Computed values

| formula | system | functional | remark | result |
|---|---|---|---|---|
| TiN(111), with a full layer of O in the places of the next N, and H on one O in three, carrying the product of O-H* + Mo(NMe2)4 → O-Mo(NMe2)3* + HNMe2 | H2 adsorbed, surface cell area 0.93 nm² | transition-state theory on rev-vdW-DF2//r²SCAN+rVV10 | not checked against measurements; the precursor's own reaction is doubtful | Arrhenius activation energy of molecular desorption at 250 °C 0.03 eV; log10 of the molecular desorption rate constant in s⁻¹ at 150 °C 12.7; log10 of the molecular desorption rate constant in s⁻¹ at 250 °C 12.8; log10 of the molecular desorption rate constant in s⁻¹ at 350 °C 12.9; log10 of the molecular desorption rate constant in s⁻¹ at 450 °C 12.9 |
| non-crystalline HfO2 with 6.7 surface OH groups per square nanometer | reaction [C3H3N2]H* + HfCl4 → [C3H3N2]HfCl3* + HCl at a full inhibitor layer of imidazole (bound by imidazole + OH* → C3H3N2* + H2O; 3.3 per nm²), surface cell area 1.19 nm² | rev-vdW-DF2//r²SCAN+rVV10 | not checked against measurements; one patch of a glass that a learned potential made | overall energy change of reaction from isolated reactants to isolated products -0.50 eV |
| AlN(0001), with NH2 on three in four of the top Al atoms and NH3 on the rest, carrying the product of Mo(cht)(CO)3 → Mo(cht)(CO)2* + CO | reaction Mo(cht)(CO)2* + H2 → Mo(cht)(CO)2(H2) (which leaves the surface), in-plane cell area 1.00 nm², pressure of the gas 10 Pa | transition-state theory on ωB97M-V//r²SCAN+rVV10 | not checked against measurements; a higher saddle may lie on the way; an unconfirmed saddle; the polar slab has an unscreened field | E_a(from adsorbed state, 250 °C) in the Arrhenius rate law 0.69 eV; log10 of the rate constant from the adsorbed state in s⁻¹ at 250 °C 4.9; log10 of the reactive sticking coefficient at 250 °C -7.4 |
| clean ruthenium (0001) surface | reaction Ru(acac)3 → C15H20O6Ru* + H* (by C-H scission; Ru(acac)3 = tris(acetylacetonato)ruthenium) at a full inhibitor layer of bis(dimethylamino)dimethylsilane (bound by SiMe2(NMe2)2 → SiC6H17N2* + ½ H2; 1.9 per nm²), less one molecule per cell,, surface cell area 1.57 nm² | r²SCAN+rVV10 | - | atoms-in-molecules (AIM) charge of the reacting Ru atom at the transition state 0.06 e; atoms-in-molecules (AIM) charge of the reacting C atom at the transition state -0.10 e; atoms-in-molecules (AIM) charge of the reacting H atom at the transition state -0.04 e |
| amorphous SiO2 with 4.1 OH per nm² | reaction O-[C3H9Si]* + Ni(dmap)2 → O-Ni(dmap)* + [C3H9Si]dmap (Ni(dmap)2 = bis(1-dimethylamino-2-propoxo)nickel) at a full inhibitor layer of (dimethylamino)trimethylsilane (bound by SiMe3(NMe2) + H* → SiC3H9* + C2H7N; 2.8 per nm²), less one molecule per cell,, 1.45 nm² cell | ωB97M-V//r²SCAN+rVV10 | not checked against measurements; its electronic state is in doubt; one patch of a glass that a learned potential made; the slab has a lower form | reaction energy before product desorption, relative to the separated reactants 0.87 eV |
| amorphous MoO3 with 4.1 OH per nm² (a model of molybdenum's native oxide), carrying the product of O-H* + Ru(acac)2(CO)2 → O-Ru(acac)(CO)2* + Hacac | reaction Ru(acac)(CO)2* + H2 → RuH(CO)2* + Hacac, in-plane cell area 1.46 nm², pressure of the gas 10 Pa | transition-state theory on r²SCAN+rVV10 | not checked against measurements; a lower path may exist; one patch of a glass that a learned potential made; the precursor's own reaction is doubtful | log10 of net reaction events per site per second at 150 °C, disregarding competing reactions -18.4; log10 of net reaction events per site per second at 250 °C, disregarding competing reactions -14.1; log10 of net reaction events per site per second at 350 °C, disregarding competing reactions -11.1; log10 of net reaction events per site per second at 450 °C, disregarding competing reactions -9.0 |
| bare Cu(111) | H2O adsorbed on a full inhibitor layer of diethyl sulfide (bound by Et2S → C4H9S* + ½ H2; 2.7 per nm²), 1.48 nm² cell | optB88-vdW//r²SCAN+rVV10 | r2SCAN+rVV10 missed its lab check on layers' densities and losses | energy of molecular adsorption, with negative values meaning bound -0.40 eV |
| amorphous Si3N4 with surface densities of 4.3 NH2 and 4.3 NH per nm² | tris(methylcyclopentadienyl)yttrium adsorbed, surface cell area 1.16 nm² | r²SCAN+rVV10 | one patch of a glass that a learned potential made; the reference surface relaxed to a lower form; the slab has a lower form | μ_cell(after adsorption) − μ_cell(before adsorption), positive for the positive end outward -0.45 e Å; ZPE correction to the adsorption energy 0.06 eV; ΔS_ads^harm at 250 °C, 1 bar -220 J/(mol K) |
| Mo(110)-(2×1)-O (0.5 ML, threefold hollow sites) | reaction [C4H9S]* + MoCl5 → Cl* + [C4H9S]MoCl4* at a full inhibitor layer of butanethiol (bound by BuSH → C4H9S* + ½ H2; 5.0 per nm²), less one molecule per cell,, surface cell area 1.82 nm² | r²SCAN+rVV10 | not checked against measurements; the reference layer relaxed to a lower form | reaction energy before product desorption, relative to the separated reactants -1.72 eV; overall energy change of reaction from isolated reactants to isolated products 0.33 eV |
| clean tungsten (110) surface | reaction [C6H5O3P]H* + MoCl5 → [C6H5O3P]MoCl4* + HCl at a full inhibitor layer of phenylphosphonic acid (bound by PhPO3H2 → PC6H6O3* + ½ H2; 2.0 per nm²), surface cell area 1.48 nm² | rev-vdW-DF2//r²SCAN+rVV10 | not checked against measurements | transition-state energy referenced to the reactants at infinite separation -1.60 eV; reaction energy before product desorption, relative to the separated reactants -1.72 eV; overall energy change of reaction from isolated reactants to isolated products -1.38 eV |
| Si(100)-(2×1):Cl with one Cl per dimer atom | reaction Cl* + Hf(NEtMe)4 → NEtMe* + HfCl(NEtMe)3 (Hf(NEtMe)4 = tetrakis(ethylmethylamido)hafnium), in-plane cell area 1.18 nm², pressure of the gas 10 Pa | transition-state theory on HSE06-D3(BJ)//r²SCAN+rVV10 | r2SCAN+rVV10 missed its lab check on sticking probabilities; a lower path may exist; an electron probably moves on adsorption; crowded by its periodic images | E_a(from adsorbed state, 250 °C) in the Arrhenius rate law 1.45 eV; log10 of the rate constant from the adsorbed state in s⁻¹ at 250 °C -3.6 |
| amorphous Si2N2O with 1.7 NH2, 3.4 OH and 3.4 NH per nm² | (1-ethyl-1,4-cyclohexadiene)(ethylbenzene)ruthenium adsorbed, 1.18 nm² cell | transition-state theory on ωB97M-V//r²SCAN+rVV10 | not checked against measurements; one patch of a glass that a learned potential made; the slab has a lower form | Arrhenius activation energy of molecular desorption at 250 °C 1.01 eV; log10 of the molecular desorption rate constant in s⁻¹ at 150 °C 6.2; log10 of the molecular desorption rate constant in s⁻¹ at 250 °C 8.5; log10 of the molecular desorption rate constant in s⁻¹ at 350 °C 10.1; log10 of the molecular desorption rate constant in s⁻¹ at 450 °C 11.2 |